Simulation summary

InGaZnO4 (IGZO) (space group No. 10), Se_O defect, with its cations ordered, on the O site with 2 Ga + 2 Zn neighbours at a mean 2.03 Å, net spin 1 μB at charge +3 and 0 μB at charge +2, in a metastable form at charge +3; DD-r²SCAN (remark: one charge is never the lowest (negative U)); (+2/+3) level relative to the valence band maximum: 0.42 eV; (+2/+3) level's depth below the conduction band minimum: 3.66 eV
α-aluminum oxide (space group No. 167), Si_i defect; DD-RSH-CAM (remark: a lower state may be missing; the host's gap may be too wide; this method missed its lab check); (0/+2) level relative to the valence band maximum: 7.26 eV; (0/+2) level's depth below the conduction band minimum: 2.72 eV; (−2/0) level relative to the valence band maximum: 8.45 eV; (−2/0) level's depth below the conduction band minimum: 1.53 eV; (−4/−2) level relative to the valence band maximum: 8.81 eV; (−4/−2) level's depth below the conduction band minimum: 1.17 eV
wurtzite ZnO (space group P63mc), Si on Zn's site; DD-RSH-CAM + a hydrogenic model with r²SCAN's band mass (remark: the host's gap may be too wide); (+1/+2) level relative to the valence band maximum: 3.81 eV; (+1/+2) level's depth below the conduction band minimum: 0.13 eV; (0/+1) level relative to the valence band maximum: 3.91 eV; (0/+1) level's depth below the conduction band minimum: 0.03 eV
MgAl2O4 spinel (space group Fd-3m), interstitial Cr; r²SCAN with HSE06 band edges (remark: a lower state may be missing; less sure for a partly filled d or f shell; an unsure finite-size correction; the carriers may be the host's own; a charge may not be stable; the host's gap may be too narrow); (+3/+4) level relative to the valence band maximum: 0.48 eV; (+3/+4) level's depth below the conduction band minimum: 6.70 eV
Si2N2O (disilicon dinitride oxide) (space group No. 36), Zn_Si defect, net spin 1 μB at charge -1 and 0 μB at charge -2; HISS (remark: this method missed its lab check); (−2/−1) level relative to the valence band maximum: 2.42 eV; (−2/−1) level's depth below the conduction band minimum: 5.01 eV
C-type scandia, Cu_i defect; r²SCAN with HSE06 band edges (remark: a lower state may be missing; less sure for a partly filled d or f shell; the host's gap may be too narrow); (+2/+3) level relative to the valence band maximum: 0.81 eV; (+2/+3) level's depth below the conduction band minimum: 4.88 eV; (+1/+2) level relative to the valence band maximum: 1.78 eV; (+1/+2) level's depth below the conduction band minimum: 3.91 eV
substitutional Mn on the Zr site in freestanding 1T-ZrS2 monolayer; HSE06 (remark: one charge is never the lowest in HSE06 (negative U); such values missed their lab check); (+1/+2) level relative to the valence band maximum: 0.25 eV; (+1/+2) level's depth below the conduction band minimum: 1.80 eV; defect level ε(+2/+1) with respect to the vacuum level: -6.86 eV
freestanding 1T-SnS2 monolayer with one Hf adatom; dielectric-dependent range-separated hybrid r²SCAN (remark: depends on the cell's size; the same atoms are lower as another defect; such values missed their lab check); (0/+1) level relative to the valence band maximum: 2.52 eV; (0/+1) level's depth below the conduction band minimum: 1.07 eV; defect level ε(+1/0) with respect to the vacuum level: -5.51 eV; (−1/0) level relative to the valence band maximum: 2.77 eV; (−1/0) level's depth below the conduction band minimum: 0.81 eV; defect level ε(0/-1) with respect to the vacuum level: -5.25 eV
m-zirconium dioxide, S_O defect, on the O site with 3 Zr neighbours at a mean 2.09 Å, net spin 0 μB at charge 0 and 1 μB at charge -1; HISS (remark: this method missed its lab check); (−1/0) level relative to the valence band maximum: 5.84 eV; (−1/0) level's depth below the conduction band minimum: 0.30 eV
4H-SiC (space group P63mc), O on C's site next to a vacancy of Si, on the hexagonal site of C and the quasi-cubic site of Si, net spin 2 μB at charge 0 and 1 μB at charge -1; HSE06; (−1/0) level relative to the valence band maximum: 1.97 eV; (−1/0) level's depth below the conduction band minimum: 1.17 eV
cubic diamond (carbon), Hg_C defect, in its lowest form at each charge; HSE06 (remark: the spin is unsure); (0/+1) level relative to the valence band maximum: 1.71 eV; pressure dependence of the (+1/0) level above EV, d(ET − EV)/dP: 2 meV/GPa; pressure derivative of the (+1/0) level depth below the conduction-band minimum: 3 meV/GPa
cubic yttria (space group No. 206), Ti_i defect; r²SCAN with HSE06 band edges (remark: a lower state may be missing; less sure for a partly filled d or f shell; an unsure finite-size correction; the host's gap may be too narrow); (+3/+4) level relative to the valence band maximum: 2.57 eV; (+3/+4) level's depth below the conduction band minimum: 3.08 eV; (+2/+3) level relative to the valence band maximum: 2.94 eV; (+2/+3) level's depth below the conduction band minimum: 2.71 eV
ferroelectric LiNbO3 (space group R3c), Si on O's site; HSE06 (remark: the host's gap is unsure); (+2/+4) level relative to the valence band maximum: 4.31 eV; (+2/+4) level's depth below the conduction band minimum: 0.92 eV; (+1/+2) level relative to the valence band maximum: 4.34 eV; (+1/+2) level's depth below the conduction band minimum: 0.89 eV; (−1/+1) level relative to the valence band maximum: 4.72 eV; (−1/+1) level's depth below the conduction band minimum: 0.51 eV
Ta_W point defect in 1L Janus WSSe (2H), free-standing; dielectric-dependent range-separated hybrid r²SCAN (remark: such values missed their lab check); (−1/0) level relative to the valence band maximum: 0.91 eV; (−1/0) level's depth below the conduction band minimum: 1.85 eV; defect level ε(0/-1) with respect to the vacuum level: -5.21 eV
alpha-quartz SiO2 (space group P3221), B on Si's site next to interstitial H, in its lowest form at each charge; HSEsol (remark: not checked against measurements); (0/+1) level relative to the valence band maximum: 0.16 eV; pressure dependence of the (+1/0) level above EV, d(ET − EV)/dP: 56 meV/GPa; pressure derivative of the (+1/0) level depth below the conduction-band minimum: 48 meV/GPa
beta-Ga2O3 (space group C2/m), C on O's site, on the 4i site with 3 Ga neighbours at a mean 1.87 Å; r²SCAN with HSE06 band edges (remark: an unsure finite-size correction; a charge may not be stable; the host's gap may be too narrow); (+3/+4) level relative to the valence band maximum: 1.76 eV; (+3/+4) level's depth below the conduction band minimum: 2.44 eV
O on Sb's site in free-standing monolayer antimonene (buckled honeycomb); r²SCAN+rVV10 (remark: such values missed their lab check); (0/+1) level relative to the valence band maximum: -0.14 eV; (0/+1) level's depth below the conduction band minimum: 1.64 eV; defect level ε(+1/0) with respect to the vacuum level: -5.21 eV; (−1/0) level relative to the valence band maximum: 1.13 eV; (−1/0) level's depth below the conduction band minimum: 0.37 eV; defect level ε(0/-1) with respect to the vacuum level: -3.94 eV
β-silicon nitride, Os_Si defect, net spin 1 μB at charge +1 and 0 μB at charge 0; HISS (remark: this method missed its lab check); (0/+1) level relative to the valence band maximum: 1.84 eV; (0/+1) level's depth below the conduction band minimum: 4.78 eV
substitutional W on the Hf site in freestanding 1T-HfS2 monolayer; rev-vdW-DF2 (remark: such values missed their lab check); (−1/0) level relative to the valence band maximum: 0.91 eV; (−1/0) level's depth below the conduction band minimum: 0.32 eV; defect level ε(0/-1) with respect to the vacuum level: -5.61 eV
substitutional Ag on the Pt site in freestanding 1T-PtSe2 monolayer; HSE06 (remark: depends on the cell's size; such values missed their lab check); (−2/−1) level relative to the valence band maximum: 2.25 eV; (−2/−1) level's depth below the conduction band minimum: -0.27 eV; defect level ε(-1/-2) with respect to the vacuum level: -3.88 eV
Si (silicon), Ni_i-Zn_Si associate, net spin 2 μB at charge 0 and 1 μB at charge -1; HISS (remark: the spin is unsure; this method missed its lab check); (−1/0) level relative to the valence band maximum: 0.69 eV; (−1/0) level's depth below the conduction band minimum: 0.73 eV
α-beryllia, Ni_i defect; G0W0@r²SCAN + r²SCAN relaxation energies (remark: a lower state may be missing; less sure for a partly filled d or f shell; the host's gap may be too narrow; not converged with the cell's size; not checked against measurements); (0/+1) level relative to the valence band maximum: 6.03 eV
MgO (magnesia), C_O defect; G0W0@r²SCAN + r²SCAN relaxation energies (remark: the host's gap may be too narrow; a doubtful quasiparticle; not converged with the cell's size; not checked against measurements); (−2/−1) level relative to the valence band maximum: 5.85 eV
rutile stannic oxide, Cu_Sn defect, in its lowest form at each charge; HSE06 (remark: the spin is unsure; not checked against measurements); (−1/0) level relative to the valence band maximum: 0.75 eV; pressure dependence of the (0/-1) level above EV, d(ET − EV)/dP: -2 meV/GPa; pressure derivative of the (0/-1) level depth below the conduction-band minimum: 57 meV/GPa
lithium interstitial in amorphous Si4O5N2, mean over cells' lowest sites; PBEsol on r²SCAN geometries (remark: not checked against measurements; a learned potential made the glass; charge or spin leaves the guest in some cells); (0/+1) level relative to the valence band maximum: 2.69 eV
monoclinic hafnia, O_i defect, in its lowest form at each charge; HSE06 (remark: not checked against measurements); (−2/0) level relative to the valence band maximum: 2.51 eV; pressure dependence of the (0/-2) level above EV, d(ET − EV)/dP: -3 meV/GPa; pressure derivative of the (0/-2) level depth below the conduction-band minimum: 3 meV/GPa
anatase titania, Au_i defect; G0W0@r²SCAN + r²SCAN relaxation energies (remark: a lower state may be missing; spin-orbit coupling matters here, and is left out; less sure for a partly filled d or f shell; the host's gap is unsure; not converged with the cell's size; not checked against measurements); (+1/+3) level relative to the valence band maximum: 2.19 eV
alpha-germanium monoselenide, Ti_Ge defect; DD-RSH-CAM (remark: less sure for a partly filled d or f shell; this method missed its lab check); (0/+1) level relative to the valence band maximum: 0.48 eV; (0/+1) level's depth below the conduction band minimum: 0.82 eV
YAl3N4 (space group No. 8), Ti_Y defect, an ordered alloy; r²SCAN with HSE06 band edges + a polaron self-interaction correction (remark: less sure for a partly filled d or f shell; the host's gap may be too narrow; this method missed its lab check); (0/+1) level relative to the valence band maximum: 2.96 eV; (0/+1) level's depth below the conduction band minimum: 0.75 eV
Ta3N5 (tantalum(V) nitride) (space group No. 63), Mo_i defect; DD-RSH-CAM (remark: a lower state may be missing; less sure for a partly filled d or f shell; an unsure finite-size correction; a charge may not be stable; this method missed its lab check); (+5/+6) level relative to the valence band maximum: 0.64 eV; (+5/+6) level's depth below the conduction band minimum: 1.66 eV
InAl7N8 (space group Cm), C on N's site, an ordered alloy, on the 2a site with 4 Al neighbours at a mean 1.92 Å; DD-RSH-CAM (remark: an unsure finite-size correction; this method missed its lab check); (+4/+5) level relative to the valence band maximum: 0.61 eV; (+4/+5) level's depth below the conduction band minimum: 4.61 eV
diamond-cubic Ge (space group Fd-3m), Cr on Ge's site, in its lowest form at each charge; HSE06 (remark: a doubtful electronic state; one charge would lose its carrier to a band); (−2/−1) level relative to the valence band maximum: 0.75 eV; pressure dependence of the (-1/-2) level above EV, d(ET − EV)/dP: 25 meV/GPa; pressure derivative of the (-1/-2) level depth below the conduction-band minimum: 26 meV/GPa [experimental value: Ge (Fd-3m): defect level above the valence band = 0.07 eV (for Cr, double acceptor, first ionization)]